At the r2SCAN meta-GGA level, Li7O2I3 (space group I4/mmm) shows an effective mass of electrons of 0.88 m_e.

According to DFT-LDA, tetragonal ordered Mg0.4Cd0.4Zn0.2Te (space group I-4m2, tetragonal) has an effective mass of electrons of 0.10 m_e.